Simulation summary

Formula & Case & Method & Remark & Initial-state O 1s core-level binding energy shift relative to the O average in the defect-free film [eV] & Initial-state O 1s core-level binding energy shift relative to the same atom in the defect-free structure [eV] \\
\hline
amorphous GaZnO_x (Ga/Zn = 1/1) & O atom (bonded to 2 Ga and 1 Zn; 2.87 Å from the defect) at interstitial H (charge -1; as H on metal; nearest metals Zn at 1.6 Å, Ga at 2.1 Å, Ga at 2.4 Å, Zn at 3.0 Å and Zn at 3.1 Å) & DFT (r2SCAN) & not checked against measurements; a learned potential made the glass; usually not the lowest form at this charge; without the cell's charged background, about 0.2 eV higher per unit of positive charge; with the core hole its sign may differ & -0.02 & -0.23 \\
a-In–Ga–Zn–O with cation ratio In:Ga:Zn = 3:2:1 & O atom (bonded to 1 In, 2 Ga and 1 Zn; 2.64 Å from the defect) at an O vacancy (charge 0; the missing O was bonded to 2 In, 1 Ga and 1 Zn; nearest metals In at 1.7 Å, Ga at 1.8 Å, Zn at 2.2 Å, In at 2.4 Å and In at 3.4 Å) & DFT (r2SCAN) & not checked against measurements; a learned potential made the glass; with the core hole its sign may differ & 0.83 & 0.41 \\